DFT results

| Formula | Space group | System | Theory | Result |
|---|---|---|---|---|
| Mg$_2$CdSn$_3$O$_6$ | P1, #1 | - | PBE0 | theoretical widest gap near the Fermi level 3.208 eV; theoretical gap between filled and empty levels 3.208 eV |
| Be$_2$STe | I-42d, #122 | $\mathrm{As_{S}}$, 1 in every 8 substituted | HSE | theoretical widest gap near the Fermi level 1.912 eV; theoretical gap between filled and empty levels 0.000 eV; largest spin moment on one atom 0.257 μB |